RbSc5Se8 (C2/m) by DFT-r2SCAN => volume per atom 25.9 Å³/atom
SnP2O6F2 (P-3), freestanding sheet, 1-layer-thick film by DFT (LDA) => cleavage energy 0.30 J/m²
Co7Mo5W (R3m), Ta_W, 1/4 substitution by DFT-PBEsol => lattice parameter along the a axis 4.694 Å, c-axis length 25.18 Å, ⟨d⟩ from the doped site to its 16 NNs 2.777 Å, change in cell volume per atom 0.259 %
Ge2As2Te5 (P-3m1), Cd_Ge, 25% Cd substitution by TASK => calculated largest gap near EF 0.477 eV, calculated HOMO-LUMO gap 0.477 eV
ReK3C4N4O2 (P-1), neutral v_C (site 2 of 2), vs. pure elements, 28 atoms/cell by DFT-PBEsol => formation energy 1.37 eV
RhIr2Fe (Pmm2), neutral v_Rh, 32 atoms/cell by DFT-PBEsol (remark: not the ground state) => mean outward relaxation of the nearest neighbours around the defect -0.034 Å, maximum change in position of a host atom 0.050 Å
Ni3ZrGe2(10-10) surface (P63/mmc), 10.3 Å slab by DFT-r2SCAN => surface energy 2.04 J/m²
Sn2GaPd9 (I4mm), neutral Ga_Sn (site 2 of 2), 24 atoms/cell by HSEsol => density of states within about 0.4 eV of the Fermi energy 0.199 states/eV per atom
Ir2Ni3 (R-3m) by DFT-PBEsol => calculated energy gap 0.00 eV
ordered VCl1.5Br1.5 (P-62m) by r2SCAN+D3(BJ) => lattice parameter along the a axis 6.302 Å, c-axis length 5.992 Å
Mo5Ge3C (P63/mcm) by TM => density of states within about 0.4 eV of the Fermi energy 0.728 states/eV per atom
BeTe (P42/mnm), Bi substituting for Te, 1 in 16 by OFR2 => substitutional energy 2.34 eV
Sn3InAu2 (P-6m2), Zn_Sn (site 4 of 4), 1/18 substitution by DFT-r2SCAN => lattice parameter along the a axis 4.348 Å, c-axis length 18.09 Å, ⟨d⟩ from the doped site to its 6 NNs 2.765 Å, change in cell volume per atom -1.207 %
HgCd2Te3 (P-4m2), neutral Te_Hg, 24 atoms/cell by DFT-HSE06 => calculated largest gap near EF 0.876 eV, calculated HOMO-LUMO gap 0.876 eV
Cd3Ag3Mg2 (P-6m2), Au_Cd, 1/9 substitution by DFT-PBEsol (remark: doubtful) => density of states within about 0.4 eV of the Fermi energy 0.274 states/eV per atom
Ge2Si3C3 (Pm), Al_C (site 1 of 3), 1/12 substitution by DFT-PBEsol => substitutional energy 1.50 eV
YFe2GeP (I4mm), (100) surface, 5.8 Å film by DFT-r2SCAN => net magnetization 0.97 Bohr magnetons per atom
Cr2MnAg2S6(0 1 0) surface (C2/m), 15.4 Å slab by DFT (LDA) (remark: doubtful: the gap is so narrow that the bands may be crossed or inverted) => calculated energy gap 0.03 eV
PdSrSb(11-20) surface (P63/mmc), 11.2 Å slab by DFT (LDA) => E_vac − EF 4.20 eV
damiaoite (In2Pt), Au_In, 1/16 substitution by DFT-r2SCAN => density of states within about 0.4 eV of the Fermi energy 0.373 states/eV per atom
ZnSn2 (Fm-3m), Cu substituting for Zn, 1 in 8 by DFT-r2SCAN => lattice parameter along the a axis 6.657 Å, ⟨d⟩ from the doped site to its 8 NNs 2.818 Å, change in cell volume per atom -1.336 %
AgRb5As2(11-20) surface (R-3m), 8.9 Å slab by DFT-r2SCAN => surface energy 0.36 J/m²
AlCaSiH(11-20) surface (P3m1), 10.3 Å slab by r2SCAN+rVV10 => ionization energy 4.42 eV
SnAg2SbTe4 (P2/m), neutral Ag_Sb, 32 atoms/cell by DFT-PBEsol => density of states within about 0.4 eV of the Fermi energy 0.402 states/eV per atom